First-principles data

| formula | space group | case | theory | result |
|---|---|---|---|---|
| Cu2O3 | Cmmm | neutral Cu vacancy (site 1 of 3), 30-atom cell | DFT-HSE06 | density of states within about 0.4 eV of the Fermi level 0.116 states/eV per atom; spin polarisation near the Fermi level -94.73 %; net spin moment of the cell 11 μB; largest spin moment on one atom 1.044 μB |
| Ir3Sn7 | No. 229 | - | DFT-HSE06 | density of states within about 0.4 eV of the Fermi level 0.130 states/eV per atom |